r²SCAN gives the (001) surface of CoSn4 in I41/acd (17.3 Å film) an average nearest-neighbor distance ⟨dNN⟩ of 2.648 Å, a film thickness (nucleus to nucleus) of 14.76 Å and a shortest nearest-neighbor distance of 2.587 Å.
GGA-PBEsol gives a thin film exposing the (001) face of intermetallic Ta10Nb (~7 Å slab cut parallel to the {510} planes of the cubic parent structure) a workfunction of 3.89 eV.
B3PW91 predicts that a neutral vacancy on the Zr sublattice in SnZrS3Se in C2/m, No. 12 (24 atoms per supercell) has a calculated maximum gap around the Fermi energy of 1.104 eV and a calculated energy separation between the highest filled and lowest empty states of 1.104 eV.
r2SCAN+D3(BJ) predicts that GaIn5Se3S3 in Cm, No. 8 has a volume of 27.2 Å^3/atom.
OFR2 predicts that Ca2Ge3O8 in C2/m, No. 12 has a calculated E_gap of 3.30 eV.
r²SCAN predicts that SrRu2Ge2 in I4/mmm has a volume of 19.3 Å^3/atom.
MACE-MPA-0 (machine-learned potential) predicts that a neutral Te vacancy (site 2 of 2) in Pt4SSe5Te2 in Pm (24-atom cell, from the pure elements) (remark: doubtful: it includes the strain energy of another functional's geometry) has an E_form of 1.42 eV.
r2SCAN+SOC predicts that the (110) surface plane of intermetallic ScZr4Cu in P4/mmm, No. 123 (thickness t = 8.9 Å) has a workfunction of 3.56 eV.